Calculations on a lithium dopant on a palladium site in CaPd4Ge2 [P42/mnm] (1-in-16 replacement) with MS0 (remark: doubtful: it includes the strain energy of another functional's geometry) yield a substitution energy of 0.3 eV.

With r2SCAN+rVV10, we obtain for an iodine dopant on a selenium site in SrGa2Se2Te2 [Cccm] (1-in-8 replacement) (remark: doubtful: it includes the strain energy of another functional's geometry) a substitution energy of 0.9 eV.

With PET-OMat-S (machine-learned potential), we obtain for a nickel dopant on a platinum site (next to 5 Al and 7 Pt) in Pt5Al3 [Pbam] (1-in-20 replacement) a substitution energy of 0.4 eV.

With PET-OMAD-S (machine-learned potential), we obtain for a gold dopant on a copper site in CoNiCuAl2 [P3m1] (1-in-6 replacement) a substitution energy of -0.4 eV.

With DFT-PBEsol, we obtain for Si substituting for P in In4PAs3 [Pm] (1 in 4) (remark: doubtful) a substitution energy of 1.4 eV.

Calculations on a tellurium dopant on a phosphorus site in TaP [I41md] (1-in-18 replacement) with PET-OMAD-S (machine-learned potential) yield a substitution energy of 2.8 eV.

With DFT-r2SCAN, we obtain for Ca substituting for Ba in Ruddlesden-Popper Ba2ZrO4 [I4/mmm] (1 in 10) a substitution energy of 0.5 eV.

With r2SCAN+rVV10, we obtain for a tin dopant on an arsenic site in AsNbO4 [P-1] (1-in-6 replacement) a substitution energy of 0.5 eV.

With vdW-DF2, we obtain for a germanium dopant on an arsenic site (site 1 of 4) in CdIn4As4Se [R3m] (1-in-16 replacement) (remark: doubtful: it includes the strain energy of another functional's geometry) a substitution energy of 1.0 eV.

Calculations on S substituting for I in ThPbI6 [P-31c] (1 in 24) with DFT-r2SCAN yield a substitution energy of 1.9 eV.

Calculations on a scandium dopant on a titanium site in TiAgZn6 [P4/mmm] (1-in-4 replacement) with PET-MAD-S 1.6 (machine-learned potential) yield a substitution energy of -0.4 eV.

With SOGGA, we obtain for a molybdenum dopant on a tantalum site in BaTa2O6 [C2/m] (1-in-12 replacement) (remark: doubtful: it includes the strain energy of another functional's geometry) a substitution energy of 3.7 eV.

With DFT (LDA), we obtain for an arsenic dopant on a silicon site (6-fold site) in Nb10Si7 [P-31m] (1-in-14 replacement) (remark: doubtful: it includes the strain energy of another functional's geometry) a substitution energy of 0.0 eV.

With DFT-r2SCAN, we obtain for a phosphorus dopant on a sulfur site (4-fold site) in V3S4 [P63/m] (1-in-16 replacement) a substitution energy of 1.2 eV.

With DFT-PBEsol, we obtain for a molybdenum dopant on a magnesium site in zincblende MgSe (1-in-27 replacement) a substitution energy of 5.1 eV.

Calculations on W substituting for V (12-fold site) in V5Sb4 [I4/m] (1 in 15) with DFT (LDA) (remark: doubtful: it includes the strain energy of another functional's geometry) yield a substitution energy of 0.1 eV.

With DFT (LDA), we obtain for a lutetium dopant on a lanthanum site in LaCuO3 [R-3c] (1-in-8 replacement) (remark: doubtful: it includes the strain energy of another functional's geometry) a substitution energy of 0.8 eV.

With DFT-PBEsol, we obtain for a zinc dopant on a silicon site in chalcopyrite CdSiP2 (1-in-8 replacement) a substitution energy of 1.8 eV.

With DFT-PBEsol, we obtain for a platinum dopant on a silicon site in Fe5B2Si [I4/mcm] (1-in-4 replacement) (remark: doubtful: it relaxed to a cell whose proportions differ from the given one's by over 8%) a substitution energy of 2.7 eV.

With DFT-PBEsol, we obtain for a magnesium dopant on a scandium site (site 3 of 3) in Sc5InN6 [P2/m] (1-in-10 replacement) a substitution energy of 3.3 eV.

Calculations on a molybdenum dopant on a platinum site in PtS [P42/mmc] (1-in-16 replacement) with r2SCAN+rVV10 (remark: doubtful: the cell's symmetry or starting geometry may have kept it from a lower structure) yield a substitution energy of 2.4 eV.

Calculations on In substituting for Zn (site 3 of 3) in Sr2Pd4Zn5 [Fmmm] (1 in 15) with DFT-r2SCAN yield a substitution energy of 0.1 eV.

Calculations on a bismuth dopant on an antimony site in Hf10VSnSb4 [C2] (1-in-8 replacement) with rev-vdW-DF2 (remark: doubtful: it includes the strain energy of another functional's geometry) yield a substitution energy of 1.0 eV.

With DFT-HSE06, we obtain for Ag substituting for Ir (site 1 of 3) in Ir5Al [Cmmm] (1 in 30) a substitution energy of 1.5 eV.

Calculations on B substituting for Si in orthorhombic Ba2SiO4 [Pnma] (1 in 4) with AM05 (remark: doubtful: it includes the strain energy of another functional's geometry) yield a substitution energy of 3.4 eV.

With DFT-PBEsol, we obtain for Al substituting for Zn (14-fold site) in Pd4Zn2GaSn [P4/mmm] (1 in 8) a substitution energy of -0.5 eV.

With BEEF-vdW, we obtain for a cadmium dopant on a silver site (13-fold site) in Ag2Cu3 [P4/nmm] (1-in-16 replacement) a substitution energy of -0.2 eV.

With DFT-PBEsol, we obtain for a tellurium dopant on a chlorine site in KO2Cl [Cmcm] (1-in-8 replacement) a substitution energy of -1.3 eV.

Calculations on Ti substituting for Pt in Pt2Al3 [P-3m1] (1 in 18) with DFT-HSE06 (remark: doubtful: it includes the strain energy of another functional's geometry) yield a substitution energy of 4.3 eV.

With HSE06+D3(BJ), we obtain for a bismuth dopant on a titanium site in ordered Zr0.5Ti0.5Se2 [P2/m] (1-in-4 replacement) (remark: doubtful: it includes the strain energy of another functional's geometry) a substitution energy of 3.6 eV.

Calculations on an iron dopant on a chromium site in EuCr2As2 [Immm] (1-in-16 replacement) with PET-OMat-S (machine-learned potential) yield a substitution energy of -0.3 eV.

Calculations on a selenium dopant on a tellurium site (10-fold site) in Tl5Te3 [I4/mcm] (1-in-12 replacement) with DFT-PBEsol yield a substitution energy of 0.0 eV.